DFT results

compound & space group & theory & remark & result \\
\hline
ordered Hg₀.₂₅Zn₀.₇₅Se₀.₅Te₀.₅ & R3m & MACE-MPA-0 (machine-learned potential) & - & C44 15.92 GPa; VRH Poisson's ratio 0.319 \\
Al₂Ga₄P₃As₃ & P4̄m2 & GFN1-xTB (tight binding) & - & C44 39.74 GPa; VRH Poisson's ratio 0.265; calculated Vickers hardness (empirical relation) 4.915 GPa \\
Cu₂PtCo & P4mm & EAM (force field) & - & C44 83.85 GPa; VRH Poisson's ratio 0.348; longitudinal sound velocity vl (polycrystalline) 4.085 km/s; isotropic aggregate VS 1.974 km/s; ΘD (elastic) 287.4 K \\
PbSn2SSe2 & I4/mmm & GGA-PBEsol & - & C44 15.58 GPa; VRH Poisson's ratio 0.281; longitudinal sound velocity vl (polycrystalline) 3.774 km/s; isotropic aggregate VS 2.082 km/s; ΘD (elastic) 233.1 K \\
Ru6NiCu2Al5 & P4mm & PET-OMat-S (machine-learned potential) & - & C44 124.3 GPa; VRH Poisson's ratio 0.307 \\
Au₃BaGe & P4/nmm & SevenNet-0 (machine-learned potential) & doubtful: it relaxed to a cell whose proportions differ from the given one's by over 8% & C44 15.97 GPa; VRH Poisson's ratio 0.395 \\
AuCo₈ & I4/mmm & MACE-MPA-0 (machine-learned potential) & - & C44 119.8 GPa; VRH Poisson's ratio 0.283; longitudinal sound velocity vl (polycrystalline) 5.329 km/s; isotropic aggregate VS 2.929 km/s; ΘD (elastic) 427.3 K \\
Co₂SrGeP & I4mm & PET-OMat-S (machine-learned potential) & - & C44 47.43 GPa; VRH Poisson's ratio 0.273; longitudinal sound velocity vl (polycrystalline) 4.568 km/s; isotropic aggregate VS 2.551 km/s; ΘD (elastic) 326.5 K \\
CuAg₈ & R3̄ & PET-MAD-S 1.6 (machine-learned potential) & - & C44 25.91 GPa; VRH Poisson's ratio 0.343; longitudinal sound velocity vl (polycrystalline) 3.611 km/s; isotropic aggregate VS 1.764 km/s; ΘD (elastic) 230.4 K \\
Ga₂InN₂As & P3m1 & SevenNet-l3i5 (machine-learned potential) & - & C44 28.47 GPa; VRH Poisson's ratio 0.339; calculated Vickers hardness (empirical relation) 4.968 GPa; longitudinal sound velocity vl (polycrystalline) 4.780 km/s; isotropic aggregate VS 2.361 km/s; ΘD (elastic) 308.4 K \\
AlRhRuSi & F4̄3m & GGA-PBEsol & - & C44 95.31 GPa; VRH Poisson's ratio 0.316; longitudinal sound velocity vl (polycrystalline) 6.667 km/s; isotropic aggregate VS 3.460 km/s; ΘD (elastic) 494.4 K \\
Mn4Pd5Ag & P4/mmm & GGA-PBEsol & not the ground state & C44 88.22 GPa; largest on-site spin moment 3.981 Bohr magnetons \\